Computed values

- single Re atom on free-standing monolayer 1H-MoSe<sub>2</sub> with a V_MoSe3 vacancy complex (one Mo and three neighbouring Se, cut from the upper face), adsorbed from above, 77-atom sheet supercell: r²SCAN+rVV10 highest filled level relative to the vacuum (on the atom's side) -5.33 eV, lowest empty level relative to the vacuum (on the atom's side) -4.90 eV
- one Mg atom on free-standing monolayer 1H-WSe2 with two neighbouring empty Se columns, where it lands, in a periodic sheet of 77 atoms: r²SCAN+rVV10 highest filled level relative to the vacuum (on the atom's side) -5.05 eV, lowest empty level relative to the vacuum (on the atom's side) -4.25 eV
- single Re atom on Se-deficient freestanding monolayer 1H-WSe<sub>2</sub>, two neighbouring Se atoms removed from the top surface, adsorbed from above, 79-atom sheet supercell: HSE06+rVV10 on r²SCAN+rVV10 geometries highest filled level relative to the vacuum (on the atom's side) -5.21 eV, lowest empty level relative to the vacuum (on the atom's side) -4.04 eV